compound & functional & shortest Mo-Mo distance [Å] \\
\hline
the Σ39 (752)[-111] symmetric tilt grain boundary in bcc Mo & DFT-r2SCAN & 2.42 \\